Computed values

Task: estimate the r²SCAN+SOC result for LaAgTe2 [P-421m].
Answer: r2SCAN+SOC band gap 1.29 eV

Q: What does r²SCAN+rVV10 give for HgP<sub>2</sub> [P-3m1, #164]?
A: The bulk modulus B<sub>0</sub> is 34 GPa.

Task: estimate the r2SCAN result for L12 LuAl3 [Pm-3m].
Answer: modulus of elasticity in shear 75.7 GPa, Young's modulus (Y) 177 GPa, Poisson coefficient 0.17, crystal density 5.91 g/cm^3, bulk modulus −V(∂P/∂V) 88.5 GPa and universal anisotropy index (5G_V/G<sub>R</sub> + K<sub>V</sub>/K<sub>R</sub> − 6) 0.00

Q: What does r2SCAN give for SrZn<sub>6</sub>Si<sub>2</sub> [P4/mmm, #123]?
A: The interband part of Im ε(ω) at a photon energy of 0.5 eV is 48, the interband part of Im ε(ω) at a photon energy of 0.75 eV is 37, the interband part of Im ε(ω) at a photon energy of 1 eV is 42, the interband part of Im ε(ω) at a photon energy of 1.25 eV is 37, the interband part of Im ε(ω) at a photon energy of 1.5 eV is 32 and the interband part of Im ε(ω) at a photon energy of 2 eV is 28.

Task: estimate the r2SCAN result for Sr<sub>2</sub>Pt<sub>3</sub>Sn<sub>4</sub>Ge [P-4m2, #115].
Answer: computed electronic band gap 0.00 eV

Q: What does r2SCAN give for CrFe3B2 [Fmm2]?
A: The interband part of Im ε(ω) at a photon energy of 0.5 eV is 47, the interband part of Im ε(ω) at a photon energy of 0.75 eV is 50, the interband part of Im ε(ω) at a photon energy of 1 eV is 47, the interband part of Im ε(ω) at a photon energy of 1.25 eV is 36, the interband part of Im ε(ω) at a photon energy of 1.5 eV is 34 and the interband part of Im ε(ω) at a photon energy of 2 eV is 28.

Task: estimate the r2SCAN result for Zr<sub>3</sub>Pd<sub>2</sub>PtZn<sub>3</sub> [P-62m, #189].
Answer: interband part of Im ε(ω) at a photon energy of 3 eV 13 and interband part of Im ε(ω) at a photon energy of 5 eV 9.0

Q: What does r²SCAN shifted to the HSE06 gap give for PbBi<sub>2</sub>MgO<sub>6</sub> [R3, #146]?
A: The RI at 589 nm (polarization ⊥ c) is 2.42 and the refractive index for 589 nm light polarised parallel to the c-axis is 2.34.

Task: estimate the r2SCAN result for Mg<sub>8</sub>Zn<sub>2</sub>Ga [C2/m, #12].
Answer: mean atoms-in-molecules (AIM) basin volume for Mg 9.0 Å^3, mean atoms-in-molecules (AIM) basin volume for Zn 49.0 Å^3 and mean atoms-in-molecules (AIM) basin volume for Ga 50.0 Å^3

Task: estimate the r2SCAN result for La<sub>6</sub>AgAu [I4/mmm, #139].
Answer: fractional change in magnetic moment per fractional change in volume 0.92 and bulk modulus −V(∂P/∂V) 38.0 GPa

Q: What does r²SCAN+rVV10 give for La<sub>8</sub>Bi<sub>3</sub>Te<sub>4</sub>Se [R-3m, #166]?
A: The CIE 1976 lightness is 60, the a* is 1, the CIELAB b* (+ yellow, − blue) is -6 and the CIELAB chroma C* is 6.

Q: What does r2SCAN give for YAu5Al2 [Immm]?
A: The crystal density is 12.3 g/cm^3.

Q: What does r2SCAN give for Cr2Pd8As [Immm]?
A: The mean atoms-in-molecules (AIM) basin volume for Cr is 11.0 Å^3, the mean atoms-in-molecules (AIM) basin volume for Pd is 16.7 Å^3 and the mean atoms-in-molecules (AIM) basin volume for As is 13.4 Å^3.

Q: What does r²SCAN+rVV10 give for Rb<sub>2</sub>SiBrCl<sub>5</sub> [I4mm, #107]?
A: The main component V<sub>zz</sub> of the EFG tensor at Br is 37.8 ×10²¹ V/m², the Br quadrupolar asymmetry parameter η<sub>Q</sub> is 0.00, the Br NQCC (absolute value) is 282 MHz and the highest NQR transition frequency for Br is 141 MHz.

Task: estimate the r2SCAN result for Y<sub>2</sub>Pt<sub>2</sub>O<sub>7</sub> [Fd-3m, #227].
Answer: main component V<sub>zz</sub> of the EFG tensor at Y -9.72 ×10²¹ V/m² and Y quadrupolar asymmetry parameter η<sub>Q</sub> 0.00

Q: What does r2SCAN give for Pd<sub>3</sub>Cu<sub>2</sub>In<sub>2</sub> [C2/m, #12]?
A: The (ρλ)_max (worst transport axis) is 11.3 ×10⁻¹⁶ Ω m².

Q: What does r²SCAN+U give for K<sub>2</sub>Fe(PO<sub>4</sub>)<sub>2</sub> [P-3, #147]?
A: The average net Bader charge per K atom is 0.88 e, the average net Bader charge per Fe atom is 2.10 e, the average net Bader charge per P atom is 3.87 e and the average net Bader charge per O atom is -1.45 e.

Task: estimate the r2SCAN result for Y<sub>6</sub>SnP<sub>2</sub>S<sub>3</sub> [C2/m, #12].
Answer: total DOS at the Fermi energy calculated with SOC 0.29 per eV per atom

Task: estimate the r²SCAN+rVV10 result for Cs<sub>4</sub>Au<sub>2</sub>HBr [P2/m, #10].
Answer: m<sub>e</sub>* 0.68 mₑ

Task: estimate the r²SCAN+rVV10 result for BaAg<sub>2</sub>AsSe<sub>4</sub> [I222, #23].
Answer: interband part of Im ε(ω) at a photon energy of 0.5 eV 0.38, interband part of Im ε(ω) at a photon energy of 0.75 eV 1.1, interband part of Im ε(ω) at a photon energy of 1 eV 1.6, interband part of Im ε(ω) at a photon energy of 1.25 eV 3.5, interband part of Im ε(ω) at a photon energy of 1.5 eV 3.9 and interband part of Im ε(ω) at a photon energy of 2 eV 9.0

Task: estimate the r2SCAN result for Ca2BiGaO6 [P21/c].
Answer: effective electron mass in the b direction 0.53 mₑ, electron mass 4° off the ab-plane normal 0.64 mₑ and effective electron mass at 4° to the a direction 0.79 mₑ

Q: What does r2SCAN give for Na<sub>4</sub>Ce<sub>3</sub>NpS<sub>8</sub> [R-3m, #166]?
A: The magnetic moment on the cerium atom is 1.01 μB and the magnetic moment on the neptunium atom is 3.63 μB.

Q: What does r2SCAN give for LaRhSn<sub>5</sub> [P4/mmm, #123]?
A: The Rh–Sn nearest-neighbor distance is 2.79 Å and the La–Sn nearest-neighbor distance is 3.33 Å.

Task: estimate the r2SCAN result for Th2Zn17-type Dy<sub>2</sub>Zn<sub>17</sub>.
Answer: average net Bader charge per Dy atom 1.52 e and average net Bader charge per Zn atom -0.18 e

Q: What does r2SCAN give for Mg<sub>12</sub>Zn<sub>6</sub>Ga [R-3, #148]?
A: The DOS(E<sub>F</sub>) is 0.34 per eV per atom.

Task: estimate the r²SCAN+rVV10 result for C12H10Cu2N4O8 [P21/c].
Answer: net spin moment 0.00 μ_B/atom

Task: estimate the r2SCAN result for YIr2B2C [I4/mmm].
Answer: B–C nearest-neighbor distance 1.50 Å, Ir–B nearest-neighbor distance 2.20 Å and Y–C nearest-neighbor distance 2.67 Å

Task: estimate the r²SCAN+U result for ZnAlCrO<sub>4</sub> [Imma, #74].
Answer: band gap pressure coefficient 9.5 meV/GPa, computed band-gap deformation potential dE_g/d ln V -1.95 eV, computed volume deformation potential of the minimum direct band gap -1.72 eV, fractional change in magnetic moment per fractional change in volume 0.18 and bulk modulus −V(∂P/∂V) 205 GPa

Q: What does r2SCAN give for Tl<sub>4</sub>Ba<sub>3</sub>O<sub>9</sub> [R3, #146]?
A: The Tl–O nearest-neighbor distance is 2.23 Å and the Ba–O nearest-neighbor distance is 2.62 Å.

Q: What does r²SCAN+rVV10 give for CsAlSe2 [C2/c]?
A: The E(VB) − E(VB−1) is 0.42 eV.

Task: estimate the r2SCAN result for Nb<sub>3</sub>V<sub>3</sub>Ir<sub>2</sub> [Pmm2, #25].
Answer: reflectance at 450 nm 63 %, reflectance at 550 nm 67 %, reflectance at 633 nm 66 % and reflectance at 650 nm 67 %

Task: estimate the r²SCAN+SOC result for RaSe<sub>3</sub> [P-42<sub>1</sub>m, #113].
Answer: VB spin splitting 0.00 meV and spin splitting of the conduction band 1 meV